Calculated properties

Within BLYP, CoGa$_4$IrSc$_2$ in #38 (+2% biaxial strain in the (001) plane, other dimensions held) is found to have a density of states within about 0.2 eV of the Fermi energy of 0.698 states/eV per atom. Within rVV10, Kr in #225 (+3% biaxial strain in the (111) plane) is found to have an average electron effective mass of 0.44 m₀. Experiment gives unstrained Kr (solid, Fm-3m) an electron mass of 0.5 m_e (from Wannier series of methyl iodide impurity, impurity absorption spectra). Within r²SCAN+rVV10, MoPt$_2$Te$_6$ in #12 is found to have a ⟨d⟩ from the Te site to its 3 NNs of 2.732 Å. Within rSCAN, WNiP in P-62m (-3.6% uniaxial strain along [0001], other dimensions held) is found to have a density of states within about 0.2 eV of the Fermi energy of 0.641 states/eV per atom. Se$_4$SiZr in #141 was studied in r2SCAN, where its heat of formation equals -0.89 eV/atom. Within HSE06, Ir$_2$NiSe$_4$ in #12 (-1.6% uniaxial strain along [001]) is found to have a density of states within about 0.2 eV of the Fermi energy of 0.464 states/eV per atom. ZrSn3S8 in P3m1 was studied in r²SCAN+D3(BJ), where its ρ$_{calc}$ equals 4.241 g cm⁻³, its ⟨d$_{NN}$⟩ equals 2.567 Å, its lattice parameter along the a axis equals 3.661 Å, its c lattice constant equals 23.74 Å and its ⟨d⟩ from the Zr site to its 6 NNs equals 2.561 Å. ordered PbZr$_{0.5}$Ti$_{0.5}$O$_3$ in #25 (+0.75% biaxial strain in the (001) plane) was studied in PBE0, where its computed band gap E$_g$ equals 4.12 eV. Within PET-OMat-S (machine-learned potential), InSc$_2$Zr in #123 is found to have a C44 of 64.53 GPa, a Hill-averaged Poisson ratio of 0.261, a v$_L$ (polycrystal) of 4.705 km s⁻¹, a transverse elastic wave velocity in the polycrystal of 2.675 km s⁻¹ and a θ$_D$ from elastic constants of 310.3 K. Within HSE06, Au$_4$MnNb$_5$ in #123 is found to have a density of states within about 0.2 eV of the Fermi energy of 0.566 states/eV per atom. Ag$_3$Sn in #225 (on the lattice of Pd3Sn) was studied in r²SCAN-L, where its computed band gap E$_g$ equals 0.00 eV. When unstrained Ag3Sn (Pmmn) is measured, the band gap is 0 eV (a metal, no gap). InGa3P3As in R3m was studied in r2SCAN, where its heat of formation equals -0.42 eV/atom. Within OFR2, CoCu$_2$Pt$_2$ in #164 (+2.4% uniaxial strain along [0001]) is found to have a density of states within about 0.2 eV of the Fermi energy of 0.758 states/eV per atom, a near-E$_F$ spin polarization of -52.74 % and a largest atomic spin magnetic moment of 1.924 Bohr magnetons. Within HSE06, Al$_3$As$_7$Ga$_3$In in #160 (-1.5% biaxial strain in the (0001) plane) is found to have an ε$_{zz}$ (z normal to the (0001) plane) of 0.730 %. Se$_3$TeTiV in #6 was studied in r²SCAN+D3(BJ), where its density of states within about 0.2 eV of the Fermi energy equals 0.400 states/eV per atom, its near-E$_F$ spin polarization equals 61.59 % and its largest atomic spin magnetic moment equals 1.510 Bohr magnetons. C$_8$H$_2$Cl$_4$O$_4$ in #12 (at 1.5 GPa) was studied in r²SCAN+rVV10, where its average electron effective mass equals 2.02 m₀.